Computed values

## Si(100)-(2×1), with one H on each dimer atom, etch step (*Si)2(*SiH)SiBr + Br2(g) → (*Si)2SiBr2 + *SiHBr (Br2 breaking the Si-Si dimer bond), 1.18 nm² cell
RPBE//r2SCAN+rVV10 results
remark: r2SCAN+rVV10 missed its lab check on barriers; a lower path may exist; for an etchant aimed at that atom, though a free one may go elsewhere
barrier height ΔE‡ above the adsorbed pre-reaction complex: 0.61 eV
saddle-point energy relative to the separated-reactant asymptote: 0.70 eV
overall forward barrier (maximum energy rise between any two states in reaction order): 0.70 eV

## Ge(111), with one F on each top Ge atom, etch step (*Ge)3GeF + NH3(g) → (*Ge)3Ge(NH2) + HF(g) (NH3 replacing F), 1.25 nm² cell
ωB97M-V//r2SCAN+rVV10 results
remark: r2SCAN+rVV10 missed its lab check on barriers; the saddle may be that of another motion
Ea from an intermediate: 0.57 eV
saddle-point energy relative to the separated reactants: -0.21 eV
energy barrier of the back reaction from an intermediate: 0.19 eV
largest cumulative energy rise from any state to a later one on the reaction and desorption pathway: 0.95 eV

## hydroxylated (101) face of α-cristobalite (SiO2) bearing 4.9 Q³ silanols per nm², etch step (*NH)2(*O)SiF + H(g) → (*NH)2SiHF + *O• (H• breaking the Si-O back bond, from the Si side; NH in place of two of the site's O neighbours), 1.63 nm² cell
HSE06-D3(BJ)//r2SCAN+rVV10 with a CCSD(T) cluster correction results
remark: this method missed its lab check on barriers; a lower path may exist; semilocal DFT tends to lower or remove radicals' barriers; the saddle may be that of another motion
barrier height ΔE‡ above the adsorbed pre-reaction complex: 2.36 eV
saddle-point energy relative to the separated-reactant asymptote: 2.32 eV
reverse barrier (from the adsorbed state): 1.53 eV
overall forward barrier (maximum energy rise between any two states in reaction order): 2.36 eV

## clean AlN(0001)-(2×2) with Al adatoms, reaction AlCl3(g) → AlCl2* + Cl* (dissociative adsorption; AlCl2 goes to the Al adatom and Cl to the Al rest atom) at an adatom and the nearest rest atom (bare Al and bare Al), 1.00 nm² cell
rev-vdW-DF2//r2SCAN+rVV10 results
remark: r2SCAN+rVV10 missed its lab check on barriers; a barrierless path may exist; a lower path may exist; one fragment hasn't reached its own site; the saddle may be that of another motion
ΔE‡ (from the adsorbed state): 0.63 eV
ΔETS with reactants at infinite separation as reference: -2.46 eV

## hydroxylated m-HfO2(-111) (2.3 terminal OH, 2.3 bridging OH and 2.3 H2O nm⁻²), reaction O-H* + BCl3 → O-BCl2* + HCl (first ligand exchange), 1.31 nm² cell
r2SCAN+rVV10 results
remark: this method missed its lab check on barriers; a lower path may exist; other bonds change too
intrinsic activation energy (adsorbed state to transition state): 1.19 eV
saddle-point energy relative to the reactant asymptote: -1.02 eV

## α-AlF3(01-12) with one extra AlF3 formula unit, ligand transfer F* + TiCl4 → Cl* + TiFCl3, which hands Cl to the added Al atom (originally bonded to 5 F; already with 2 Cl in place of as many F), 1.92 nm² cell
HSE06-D3(BJ)//r2SCAN+rVV10 results
remark: r2SCAN+rVV10 missed its lab check on barriers; a higher saddle may lie on the way; a lower path may exist; other bonds change too; the barrier may be largely the molecule's release from another site
barrier height measured from the adsorbed state: 0.82 eV
saddle-point energy relative to the separated reactants: -0.76 eV
reverse activation energy from the adsorbed products: 0.45 eV

## bare Ag(111) surface, etch step ClF3(g) → ClF2 (on 3 Ag) + F (on 3 Ag) (ClF3 breaking its Cl-F bond), 1.15 nm² cell
r2SCAN+rVV10 results
remark: not checked against measurements; no saddle was found
activation barrier from the start of the path: 0.00 eV

## otherwise H-covered Si(001)-2×1, reaction I* + H* → HI(g) (recombinative desorption) at neighbouring atoms of two dimers in one row (Si-I and Ge-H), 2.36 nm² cell
HSE06-D3(BJ)//r2SCAN+rVV10 results
remark: r2SCAN+rVV10 missed its lab check on barriers; no saddle was found
activation energy: 3.10 eV

## β-Si3N4(10-10) surface with 4.5 NH2 groups and 4.5 NH groups per nm², etch step (*N)2SiF2 + HF(g) + H2O(g) → (*N)SiF3 + *NH + H2O(g) (HF breaking the Si-N back bond, with H2O as the proton's relay; once the site has reacted with 1 HF), 1.32 nm² cell
RPBE//r2SCAN+rVV10 results
remark: r2SCAN+rVV10 missed its lab check on barriers; a lower path may exist
barrier height ΔE‡ above the adsorbed pre-reaction complex: 2.14 eV
saddle-point energy relative to the separated-reactant asymptote: 1.48 eV
reverse activation energy relative to the adsorbed products: 2.42 eV

## PbF2(111) in the β phase, ligand transfer F* + HCl → Cl* + HF, which hands Cl to a top Pb atom (originally bonded to 7 F), 1.35 nm² cell
RPBE//r2SCAN+rVV10 results
remark: r2SCAN+rVV10 missed its lab check on barriers; a higher saddle may lie on the way; may include a rearrangement of the surface; no saddle was found; other bonds change too
activation barrier from the start of the path: 0.41 eV

## adsorbate-free anatase TiO2(001), etch step CHF3(g) → CF2 (near the surface, with no covalent bond to it) + F (on 1 Ti) + H (on 1 O), with the surface's Ti-O parted (CHF3 breaking its C-F bond), 1.28 nm² cell
rev-vdW-DF2//r2SCAN+rVV10 results
remark: not checked against measurements; a higher saddle may lie on the way; other bonds change too; the saddle covers only a later part of the step; the surface is metastable, as it has a lower form
barrier height measured from the adsorbed state: 0.59 eV
saddle-point energy relative to the separated reactants: 0.21 eV
largest cumulative energy rise between any state and a later one on the reaction pathway: 0.59 eV

## fluorinated wurtzite ZnO(10-10), with 11.9 F per nm², ligand transfer F* + SiH2Cl2 → Cl* + SiH2FCl, which hands Cl to a top Zn atom (originally bonded to 4 F and 1 O), 1.34 nm² cell
r2SCAN+rVV10 results
remark: this method missed its lab check on barriers; the surface is metastable, as it has a lower form
barrier height measured from the adsorbed state: 0.43 eV
saddle-point energy relative to the separated reactants: -0.12 eV
reverse activation energy from the adsorbed products: 1.50 eV
largest cumulative energy rise from any state to a later one on the reaction and desorption pathway: 0.63 eV

## amorphous Al2SiO5, reaction Al-O + NH3 → Al-NH2 + H-O of one molecule with one Al-O bond, at one 1.7 Å bond picked for a low transition state, with the attacked Al bonded to 4 O, and the leaving O to 2 Al at an angle of 126° to the bond
PBE0-D3(BJ) on r2SCAN+rVV10 geometries results
remark: barely checked against measurements; a learned potential made the glass; other bonds change too; probably about 0.2 eV too low, to judge by coupled cluster on molecules; the search is unsure in glasses with a metal; includes the molecule's move from another atom, where it may react more easily; the attacked bond doesn't fully break
ΔE‡ relative to the molecule's lowest minimum beside the bond: 0.75 eV